1. O diffusion along the Σ11 (332)[1-10] symmetric tilt grain boundary in bcc Mo: DFT (r2SCAN) (remark: this method missed its lab check) energy difference between substitutional O and the most stable state of O there 1.55 eV, relative energy of interstitial O, referenced to the most stable O state there 0.00 eV
2. O diffusion along the coincidence interface of Ir(111) with bcc Ta(110), matched at 6:5 surface cells, rotated by 19.5°, Ta strained by 0.8% and -1.3%: DFT-PBEsol (remark: the same calculation in r2SCAN missed its lab check; an idealized interface; metastable, as the host can rebuild around the defect) energy difference between substitutional O and the most stable state of O there 0.44 eV
3. O diffusion in W (bulk): RPBE (remark: the same calculation in r2SCAN missed its lab check) energy difference between substitutional O and the most stable state of O there 0.18 eV, relative energy of interstitial O, referenced to the most stable O state there 0.00 eV
4. O transport along the Σ7 symmetric tilt grain boundary of fcc Au (boundary plane (321), tilt axis [-111]): DFT (r2SCAN) (remark: this method missed its lab check) energy difference between substitutional O and the most stable state of O there 0.14 eV, relative energy of interstitial O, referenced to the most stable O state there 0.00 eV